DFT results

CaMg₃Zn (space group P2₁/m, no. 11)
functional: r2SCAN+D3(BJ)
remark: doubtful: it includes the strain energy of another functional's geometry
formation energy: -0.11 eV per atom

MoTaW₂ (space group F-43m, no. 216)
functional: PBEsol
formation energy: -0.11 eV per atom

Ca4La (space group R-3m)
functional: r2SCAN+SOC
remark: doubtful: it includes the strain energy of another functional's geometry
formation energy: 0.04 eV per atom

AsHfPTi (space group P-3m1, no. 164)
functional: r2SCAN
formation energy: -1.29 eV per atom

Ir4PtAl5 (space group P4/mmm)
functional: r2SCAN
formation energy: -1.02 eV per atom

Ba₂Ga₂SrZn₂ (space group R-3m, no. 166)
functional: r2SCAN
formation energy: -0.37 eV per atom

MgCd5Hg2Se8 (space group Cm)
functional: PBEsol
formation energy: -0.56 eV per atom

Al₄AuPd (space group P4/mmm, no. 123)
functional: optB88-vdW
remark: doubtful: it includes the strain energy of another functional's geometry
formation energy: -0.59 eV per atom

CuIr2Al4 (space group P4/mmm)
functional: OFR2
remark: doubtful: it includes the strain energy of another functional's geometry
formation energy: -0.60 eV per atom

rhombohedral BaBiO3 (space group R-3)
functional: r2SCAN+rVV10
formation energy: -2.07 eV per atom

Sc8C2N2Se3S (space group C2/m)
functional: PET-OMAD-S (machine-learned potential)
formation energy: -1.60 eV per atom

TiCoGe (space group Pnma)
functional: HSE06
formation energy: -0.46 eV per atom

Cd₇SeTe₇Zn (space group Pmm2, no. 25)
functional: LDA
remark: doubtful: it includes the strain energy of another functional's geometry
formation energy: -0.28 eV per atom

Ti3VC2N2 (space group Cm)
functional: r2SCAN
formation energy: -1.37 eV per atom

AuCu₂Zn (space group I-4m2, no. 119)
functional: MACE-MPA-0 (machine-learned potential)
formation energy: -0.12 eV per atom

AsB₁₀N₈P (space group C222, no. 21)
functional: SCAN
remark: doubtful: it includes the strain energy of another functional's geometry
formation energy: -0.76 eV per atom

Zr3TiN4H4 (space group I4mm)
functional: PBEsol
formation energy: -0.98 eV per atom

Cl₃Cs₂F₂Zn (space group Amm2, no. 38)
functional: WC
remark: doubtful: it includes the strain energy of another functional's geometry
formation energy: -1.76 eV per atom

Mn2Pd3Ag6 (space group C2/m)
functional: HSE06
remark: doubtful: it includes the strain energy of another functional's geometry
formation energy: -0.20 eV per atom

Ga₅InS₂Te₄ (space group Cm, no. 8)
functional: PBEsol+D3
remark: doubtful: it includes the strain energy of another functional's geometry
formation energy: -0.43 eV per atom

CoFe₆Ni₅Pt₂ (space group Amm2, no. 38)
functional: PBEsol
formation energy: 0.00 eV per atom

Pd₂Sc₂Sn (space group P4/mbm, no. 127)
functional: r2SCAN
formation energy: -0.92 eV per atom

Ca₅Mg₄Sr (space group P4/mmm, no. 123)
functional: r2SCAN+SOC
remark: doubtful: it includes the strain energy of another functional's geometry
formation energy: -0.06 eV per atom

Co₃MnNi₃Pd (space group Pm, no. 6)
functional: PET-OMat-S (machine-learned potential)
formation energy: 0.02 eV per atom